Simulation summary

According to PBEsol ΔSCF on r2SCAN geometries, a Mg_In-v_P pair in zinc-blende InP (F-43m) (charge 0, atom: Mg with 3 P at 2.45 to 2.46 Å, part of the defect) (remark: such values missed their lab check, which had only other elements; one k-point can split like atoms by about 0.3 eV; the frozen core may make Mg's shifts 10 to 20% too large) has a Mg 2p core-level binding energy shift relative to substitutional Mg on the In site in charge state -1 of 0.86 eV.
According to HSE06 ΔSCF on r2SCAN geometries, a F_C-Mg_Si pair in 4H-SiC (P63mc) (4H polytype, charge -1, on the C site with 4 Si at 1.89 Å and the Si site with 4 C at 1.89 to 1.90 Å, atom: Mg with 1 F at 1.90 Å and 3 C at 2.06 Å, part of the defect) (remark: such values missed their lab check, which had only other elements; the frozen core may make Mg's shifts 10 to 20% too large) has a Mg 2p core-level binding energy shift relative to substitutional Mg on the Si site in charge state -2 of 1.20 eV.
At the HSE06 ΔSCF on r2SCAN geometries level, the Cd_Mg defect in cubic MgO (Fm-3m) (charge 0, atom: Mg with 6 O at 2.01 to 2.11 Å, 4.2 Å from the defect) (remark: such values missed their lab check, which had only other elements; the frozen core may make Mg's shifts 10 to 20% too large) shows a Mg 2p core-level shift relative to the perfect crystal of -0.17 eV.
According to HSE06 ΔSCF on r2SCAN geometries, a Mg_C-Si_C pair in cubic C (Fd-3m) (charge 0, atom: Mg with 9 C at 1.82 to 2.11 Å and 1 Si at 2.20 Å, part of the defect) (remark: such values missed their lab check, which had only other elements; one k-point can split like atoms by about 0.3 eV; the frozen core may make Mg's shifts 10 to 20% too large) has a Mg 2p core-level binding energy shift relative to substitutional Mg on the C site in charge state -2 of 4.91 eV.
According to PBEsol ΔSCF on r2SCAN geometries, a Hf_Zr-Mg_Zr pair in m-ZrO2 (charge -2, atom: Mg with 7 O at 2.02 to 2.52 Å, part of the defect) (remark: such values missed their lab check, which had only other elements; the frozen core may make Mg's shifts 10 to 20% too large) has a Mg 2p core-level binding energy shift relative to substitutional Mg on the Zr site in charge state -2 of 0.02 eV.
According to r2SCAN ΔSCF, a Mg_Ga-v_P pair in cubic GaP (charge +2, atom: Mg with 3 P at 2.41 Å, part of the defect) (remark: such values missed their lab check, which had only other elements; one k-point can split like atoms by about 0.3 eV; the frozen core may make Mg's shifts 10 to 20% too large) has a Mg 2p core-level binding energy shift relative to substitutional Mg on the Ga site in charge state -1 of 1.66 eV, an initial-state contribution to the Mg 2p core-level shift relative to substitutional Mg on the Ga site in charge state -1 of 1.61 eV and a final-state contribution to the Mg 2p core-level shift relative to Mg on the Ga site in charge state -1 of 0.05 eV.
At the PBEsol ΔSCF on r2SCAN geometries level, a Ge_Ga-Mg_Ga pair in wurtzite GaN (P63mc) (charge 0, atom: Mg with 4 N at 2.02 to 2.07 Å, part of the defect) (remark: such values missed their lab check, which had only other elements; the frozen core may make Mg's shifts 10 to 20% too large) shows a Mg 2p core-level binding energy shift relative to substitutional Mg on the Ga site in charge state -1 of 0.50 eV.
At the r2SCAN ΔSCF level, Ge on Ga's site next to Mg on Ga's site in beta-Ga2O3 (C2/m) (charge 0, on the Ga site with 4 O at 1.84 to 1.87 Å and the Ga site with 6 O at 1.94 to 2.07 Å, atom: Mg with 6 O at 1.98 to 2.12 Å, part of the defect) (remark: such values missed their lab check, which had only other elements; the frozen core may make Mg's shifts 10 to 20% too large) shows a Mg 2p core-level binding energy shift relative to substitutional Mg on the Ga site in charge state -1 of 0.44 eV, an initial-state contribution to the Mg 2p core-level shift relative to substitutional Mg on the Ga site in charge state -1 of 0.43 eV and a final-state contribution to the Mg 2p core-level shift relative to Mg on the Ga site in charge state -1 of 0.01 eV.
At the r2SCAN ΔSCF level, a Mg_Al-Sc_Al pair in wurtzite AlN (charge -1, atom: Mg with 4 N at 2.01 to 2.04 Å, part of the defect) (remark: such values missed their lab check, which had only other elements; the frozen core may make Mg's shifts 10 to 20% too large) shows a Mg 2p core-level binding energy shift relative to substitutional Mg on the Al site in charge state -1 of 0.02 eV, an initial-state contribution to the Mg 2p core-level shift relative to substitutional Mg on the Al site in charge state -1 of 0.05 eV and a final-state contribution to the Mg 2p core-level shift relative to Mg on the Al site in charge state -1 of -0.03 eV.